Computed values

an adatom of nitrogen on the (100)-oriented tungsten surface (most favorable site, 1.2 N atoms nm⁻²) was studied in r2SCAN+rVV10 on rescaled rev-vdW-DF2 geometries (remark: the same calculation in rev-vdW-DF2 missed its lab check on pure metals), where its adsorption energy (N taken from gaseous NH3 minus 3/2 H2, negative if exothermic) equals -1.16 eV.
The reaction InCl(g) → InCl* (adsorption of a growth species) on bare InP(111)A-(2×2) (surface supercell of 1.80 nm²) was studied in HSE06-D3(BJ)//r2SCAN+rVV10 (remark: not checked against measurements), where its adsorption energy (negative if bound) equals -1.27 eV.
Within rev-vdW-DF2, atomic O on the TiN(100) surface (most favorable site, 1.4 O atoms nm⁻²) (remark: this method missed its lab check on pure metals) is found to have an adsorption energy (O taken from gaseous H2O minus H2, negative if exothermic) of -0.52 eV.
The reaction GaCH3(g) → GaCH3* (adsorption of a growth species) on H-covered AlN(000-1) surface (θ_H = 0.75 ML, cell area 1.00 nm²) was studied in HSE06-D3(BJ)//r2SCAN+rVV10 (remark: not checked against measurements), where its adsorption energy (negative if bound) equals -1.37 eV.
one Kr atom on free-standing monolayer h-BN with a 16-atom hole (four rings, fused as in pyrene) whose 10 rim atoms each carry one H (faces of the relaxed defect differ, and one is labelled the upper face) was studied in r2SCAN+rVV10 (remark: r2SCAN+rVV10 missed its lab check on the few such cases measured), where its adsorption energy (in its physisorption well on the way in from above, negative if bound) equals -0.148 eV.
N_ad on NiAl(100) (Al termination) (most favorable site, 1.5 N atoms nm⁻²) was studied in RPBE on rescaled rev-vdW-DF2 geometries (remark: the same calculation in rev-vdW-DF2 missed its lab check on pure metals; the clean slab may be magnetic), where its adsorption energy (N taken from gaseous NH3 minus 3/2 H2, negative if exothermic) equals -0.10 eV.
Within r2SCAN+rVV10 on rescaled rev-vdW-DF2 geometries, atomic P on the Ru(10-15) stepped surface (most favorable site, 1.0 P atoms nm⁻²) (remark: the same calculation in rev-vdW-DF2 missed its lab check on pure metals) is found to have an adsorption energy (P taken from gaseous PH3 minus 3/2 H2, negative if exothermic) of -3.09 eV.
Within HSE06-D3(BJ) on r2SCAN+rVV10 geometries, one Ar atom on free-standing graphene with a trivacancy (remark: r2SCAN+rVV10 missed its lab check on the few such cases measured) is found to have an adsorption energy (in its physisorption well, negative if bound) of -0.103 eV.
Within RPBE-D3(0) on r2SCAN+rVV10 geometries, one Xe atom on free-standing monolayer 1H-MoS2 with a hole of one ring (three Mo and three S columns) (remark: r2SCAN+rVV10 missed its lab check on the few such cases measured; the empty sheet may be in a higher spin state) is found to have an adsorption energy (in its physisorption well, negative if bound) of -0.590 eV.
Within HSE06-D3(BJ)//r2SCAN+rVV10, the reaction GaCH3(g) → GaCH3* (adsorption of a growth species) on clean InAs(001)-(2×4)β2 (surface supercell of 2.96 nm²) (remark: not checked against measurements) is found to have an adsorption energy (negative if bound) of -2.04 eV.
Within HSE06-D3(BJ) on r2SCAN+rVV10 geometries, H2O (one molecule) on free-standing h-BN monolayer with a mono-H-terminated 13-atom pore (the three rings about one B, 9 rim atoms) (remark: r2SCAN+rVV10 missed its lab check on the few such cases measured) is found to have an adsorption energy (in its physisorption well, negative if bound) of -0.290 eV.
Within r2SCAN+rVV10 on rescaled rev-vdW-DF2 geometries, atomic S adsorbed on tetragonal WSi2(112) with Si termination (most favorable site, 1.2 S atoms nm⁻²) (remark: the same calculation in rev-vdW-DF2 missed its lab check on pure metals) is found to have an adsorption energy (S taken from gaseous H2S minus H2, negative if exothermic) of -1.34 eV.
one Ar atom on free-standing monolayer 1H-MoS2 with a vacancy of one Mo and three of its S neighbours (cut from the upper face) was studied in RPBE-D3(0) on r2SCAN+rVV10 geometries (remark: r2SCAN+rVV10 missed its lab check on the few such cases measured; the defect has reconstructed, with an atom moved to another site), where its adsorption energy (in its physisorption well on the upper side, negative if bound) equals -0.101 eV, its energy relative to the free gas (in its well within the opening) equals -0.125 eV and its adsorption energy (in its physisorption well on the way out below, negative if bound) equals -0.135 eV.
The reaction As4(g) → As4* (adsorption of a growth species) on clean (110)-oriented InSb surface (surface supercell of 1.80 nm²) was studied in RPBE//r2SCAN+rVV10 (remark: not checked against measurements), where its adsorption energy (negative if bound) equals 0.11 eV.
Within HSE06-D3(BJ)//r2SCAN+rVV10, the reaction As4(g) → As4* (adsorption of a growth species) on clean GaSb(110) (1.58 nm² cell) (remark: not checked against measurements) is found to have an adsorption energy (negative if bound) of -1.24 eV.
one Xe atom on free-standing graphene with a 16-atom hole (four rings, fused as in pyrene) whose 10 rim atoms are replaced by O was studied in rev-vdW-DF2 on r2SCAN+rVV10 geometries (remark: r2SCAN+rVV10 missed its lab check on the few such cases measured), where its adsorption energy (in its physisorption well, negative if bound) equals -0.141 eV.